Simulation summary

Q: What does r2SCAN meta-GGA give for a randomly mixed alloy of Cr0.25Nb0.75B2 [P6/mmm, hexagonal]?
A: The ⟨d_NN(Nb–B)⟩ is 2.43 angstrom and the ⟨d_NN(Cr–B)⟩ is 2.40 angstrom.

Q: What does r2SCAN+rVV10 give for a randomly mixed alloy of ZnGe0.875Sn0.125As2 [I-42d, tetragonal]?
A: The ⟨d_NN(Sn–As)⟩ is 2.58 angstrom and the ⟨d_NN(Ge–As)⟩ is 2.44 angstrom.

Q: What does r2SCAN meta-GGA give for a randomly mixed alloy of Fe0.25Cr0.75B4 [Pnnm, orthorhombic]?
A: The ⟨d_NN(Cr–B)⟩ is 2.16 angstrom and the ⟨d_NN(Fe–B)⟩ is 2.16 angstrom.

Task: estimate the r2SCAN meta-GGA result for a random alloy of SrAg0.233Cu0.767SF [P4/nmm].
Answer: average Ag–Ag nearest-neighbor distance 2.95 angstrom, ⟨d_NN(Ag–Cu)⟩ 2.94 angstrom, ⟨d_NN(Ag–S)⟩ 2.62 angstrom, average Cu–Cu nearest-neighbor distance 2.75 angstrom and ⟨d_NN(Cu–S)⟩ 2.47 angstrom

Q: What does r2SCAN meta-GGA give for a randomly mixed alloy of Cr0.75Mo0.25P4 [C2/c, monoclinic]?
A: The ⟨d_NN(Mo–P)⟩ is 2.42 angstrom and the ⟨d_NN(Cr–P)⟩ is 2.36 angstrom.

Q: What does r2SCAN meta-GGA give for a random alloy of Pd0.25Ir0.75F4 [Fdd2]?
A: The ⟨d_NN(Pd–F)⟩ is 1.98 angstrom and the ⟨d_NN(Ir–F)⟩ is 1.95 angstrom.

Task: estimate the r2SCAN meta-GGA result for a random alloy of Cu2MgSiSe3.583S0.417 [Pmn21].
Answer: ⟨d_NN(Cu–Se)⟩ 2.42 angstrom, ⟨d_NN(Cu–S)⟩ 2.29 angstrom, ⟨d_NN(Mg–Se)⟩ 2.59 angstrom, ⟨d_NN(Mg–S)⟩ 2.49 angstrom, ⟨d_NN(Si–Se)⟩ 2.30 angstrom and ⟨d_NN(Si–S)⟩ 2.16 angstrom

Q: What does r2SCAN+rVV10 give for a randomly mixed alloy of TiTeS [P-3m1, trigonal]?
A: The ⟨d_NN(Ti–Te)⟩ is 2.77 angstrom and the ⟨d_NN(Ti–S)⟩ is 2.42 angstrom.